At the PBEsol level, BaGaGeZn2 (space group No. 119) (same cell size and shape as BaAu2GaGe) shows an avg. NN distance rNN of 2.804 Å and an average Zn-site bond length (5 nearest neighbors) of 2.656 Å.
According to r2SCAN+D3(BJ), Se2SnTe2Ti (space group No. 156) has a wavenumber of the lowest-lying optical phonon at the Brillouin zone centre (negative if imaginary) of 20.63 1/cm.
At the HSE06 level, Y6Pb3O2 (space group I4/mmm) shows a V/N of 24.7 Å³ per atom.
According to HSE06, O4Sc5Y3 (space group No. 5) has a calculated band gap of 0.00 eV.
According to HSE06, CuPt-type AlInP2 (at p = 1.5 GPa) has a calculated band gap of 2.02 eV. Experimentally, Al0.5In0.5P (alloy, F-43m) has a smallest direct gap of 2.61 eV (film, 6e+17 carriers per cm³, p-type cladding layer in laser structure, photoreflectance).
At the HSE06 level, double perovskite Ba2BiErO6 (remark: doubtful: the run may have ended in a false, metastable or unconverged electronic or spin state) shows a largest atomic spin magnetic moment of 3.136 μ_B.
According to r2SCAN, K2CdZrO4 (space group I-4) (on the lattice of K2CdTiO4) has an avg. NN distance rNN of 2.152 Å and an average Zr-site bond length (4 nearest neighbors) of 1.963 Å.
According to PBEsol, GaPtSi (space group No. 216) has a V/N of 16.6 Å³ per atom.
According to GW (G₀W₀@r2SCAN), O6Sc2SnZn (space group No. 146) (uniaxial strain ∥ [0001]: -2%) has a calculated minimum vertical band gap of 5.162 eV.
According to PBEsol, Al4As3P (space group No. 115) (+3% (001) biaxial strain) has a strain energy per atom of 12.97 meV per atom and a half-trace of the in-plane stress tensor (compression negative) of 3.041 GPa.
According to PET-OMat-S (machine-learned potential), Co3Hf (space group No. 221) has a formation enthalpy of -0.22 eV per atom.
At the PBEsol level, Hg2Se3TeZn2 (space group No. 8) (+2.4% (001) biaxial strain) shows a wavenumber of the lowest-lying optical phonon at the Brillouin zone centre (negative if imaginary) of 25.38 1/cm.
According to MACE-MPA-0 (machine-learned potential), AlMg3Y4 (space group No. 123) has a bulk modulus B of 46 GPa.
According to HSE06, CoSi2 (space group P4/mmm) has a formation enthalpy of -0.23 eV per atom. As measured, CoSi2 (Fm-3m) has a formation enthalpy of -0.356 eV/atom (298 K).
According to r2SCAN, MgO5Si2 (space group No. 63) has a hole effective mass mh* harmonically averaged over directions of 2.815 mₑ.
At the r2SCANh level, BiF4Fr2H2Rb (space group No. 139) shows a V/N of 23.8 Å³ per atom.